Simulation summary

BaMnSe2 (R-3m), at 6 GPa
functional: GGA-PBE
remark: doubtful
average DOS within approximately ±0.2 eV of the Fermi level: 0.104 states/eV per atom
spin polarization near the Fermi level: 27.08 %

cubic PtFeNiAl (F-43m, cubic)
functional: LDA
average DOS within approximately ±0.2 eV of the Fermi level: 1.129 states/eV per atom
⟨vF⟩: 2.508 10⁵ m/s
spin polarization near the Fermi level: -59.43 %
largest atomic spin magnetic moment: 2.798 μB

fcc nickel, +1.5% biaxial strain parallel to (001), zero out-of-plane strain
functional: r²SCAN
average DOS within approximately ±0.2 eV of the Fermi level: 1.350 states/eV per atom
⟨vF⟩: 3.267 10⁵ m/s
spin polarization near the Fermi level: -78.21 %
largest atomic spin magnetic moment: 0.754 μB
expt.: unstrained Ni (fcc, Fm-3m): ordered moment 0.6 μB (for Ni, 0 K, neutron diffraction)

cubic TaRuCoNi (F-43m, cubic)
functional: LDA (VWN)
average DOS within approximately ±0.2 eV of the Fermi level: 1.026 states/eV per atom
⟨vF⟩: 1.694 10⁵ m/s
spin polarization near the Fermi level: -77.53 %
largest atomic spin magnetic moment: 1.516 μB